{"formula": "SnPtSe", "case": "(100)-oriented film, approx. thickness 9 Å, Ge instead of the outermost Sn", "xc": "r2SCAN", "ionization energy [eV]": 5.0}
{"formula": "Al4PtCo2Ru", "case": "(11-20)-oriented film, thickness ≈ 8 Å, indexed as {110} in the underlying cubic cell, Ga substituted for the outermost Al", "xc": "HSE06", "remark": "doubtful", "DOS within ~0.2 eV of EF [states/eV per atom]": 0.321}
{"formula": "IrRuMoO6", "sg": "P3m1", "xc": "PBEsol", "volume per atom [Å^3/atom]": 10}
{"formula": "ordered In0.75Al0.25Sb", "sg": "Pm", "case": "neutral Al vacancy, 32 atoms per supercell", "xc": "LDA", "computed energy of the lowest unoccupied state relative to the highest occupied state [eV]": 0.000}
{"formula": "WNbSi3C5", "sg": "P3m1", "case": "B on the C site (site 4 of 5), site fraction 1/20", "xc": "HSE06", "DOS within ~0.4 eV of EF [states/eV per atom]": 0.217}
{"formula": "Sn2Pt4LaCa", "sg": "P-6m2", "case": "Sb on the Sn site, site fraction 1/8", "xc": "HSE06", "DOS within ~0.4 eV of EF [states/eV per atom]": 0.405}
{"formula": "WPd3", "sg": "I4/mmm", "case": "(100) surface, 7.7 Å film", "xc": "TM", "DOS within ~0.2 eV of EF [states/eV per atom]": 0.761}
{"formula": "ZnCu2Au", "sg": "Pmm2", "xc": "vdW-DF-C09", "remark": "doubtful: it includes the strain energy of another functional's geometry", "heat of formation [eV per atom]": -0.1}
{"formula": "W8V", "sg": "I4/mmm", "case": "(110) face, 13.3 Å slab", "xc": "r2SCAN", "average nearest-neighbor distance ⟨dNN⟩ [Å]": 2.676, "vertical distance between the film's topmost and bottommost nuclei [Å]": 10.98, "minimum interatomic distance [Å]": 2.644}
{"formula": "CrFrSe2", "sg": "R3m", "xc": "r2SCAN+SOC", "directionally averaged hole effective mass (harmonic mean) [m_0]": 0.497, "largest single-site spin moment (m_max) [μ_B]": 3.245, "largest absolute orbital contribution to an atom's magnetic moment [μ_B]": 0.003}
{"formula": "Ga10NiCoSc2", "sg": "P4/mmm", "case": "neutral Ga antisite on the Sc site, 28 atoms per supercell", "xc": "r2SCAN+SOC", "DOS within ~0.4 eV of EF [states/eV per atom]": 0.320}
{"formula": "SrPd2ZnAl", "sg": "I-4m2", "case": "(100) surface, 8.3 Å film", "xc": "PET-OMat-S (machine-learned potential)", "surface energy γ [J m⁻²]": 0.8}
{"formula": "AlGa3Zr3", "case": "(100)-oriented film, roughly 10 angstroms thick, using the ordered phase's crystallographic axes, outermost aluminum atoms replaced by indium", "xc": "LDA", "DOS within ~0.2 eV of EF [states/eV per atom]": 0.475}
{"formula": "AgHf", "sg": "P4/nmm", "case": "(001) face, 19.6 Å slab", "xc": "GAM", "electron work function [eV]": 3.8}
{"formula": "Ru3Co2", "sg": "P-3m1", "case": "(10-10) surface, 6.8 Å film", "xc": "HSE06", "computed bandgap [eV]": 0.0}
{"formula": "Zn2SiO4", "sg": "R-3", "case": "Mg on the Zn site (site 2 of 2), site fraction 1/12", "xc": "SevenNet-0 (machine-learned potential)", "substitution energy [eV]": -2.7}
{"formula": "Ga2Ru3La5", "sg": "I2_13", "case": "neutral Ru antisite on the La site (4-fold site), supercell size: 40 atoms, reference: pure elements", "xc": "optPBE-vdW", "remark": "doubtful: it includes the strain energy of another functional's geometry", "E_form [eV]": 2.0}
{"formula": "Al6NiRhCo4", "sg": "Imm2", "xc": "r2SCAN", "DOS spin polarization near EF [%]": 38.89, "largest single-site spin moment (m_max) [μ_B]": 0.658}
{"formula": "Heusler AlRh2Mn", "case": "(110) face, 6.3 Å slab", "xc": "MVS", "remark": "doubtful", "DOS spin polarization near EF [%]": 40.34}
{"formula": "ZrHfSe2Te2", "sg": "P-3m1", "xc": "MVS", "DOS within ~0.4 eV of EF [states/eV per atom]": 0.095}
{"formula": "Zr3NbCo8", "sg": "Cm", "xc": "HSE12s", "DOS within ~0.4 eV of EF [states/eV per atom]": 0.737}
{"formula": "Cu2UP2", "sg": "P-3m1", "case": "(11-20) face, 3.8 Å slab", "xc": "PBEsol", "electron work function [eV]": 3.9}
{"formula": "Pt3O4", "sg": "Pm-3n", "xc": "r2SCAN", "DOS within ~0.4 eV of EF [states/eV per atom]": 0.646}
{"formula": "Mn3Fe3Ni4", "sg": "P4/mmm", "case": "(110) surface, 5.2 Å film", "xc": "HSE06", "remark": "doubtful: it includes the strain energy of another functional's geometry", "surface energy γ [J m⁻²]": 0.7}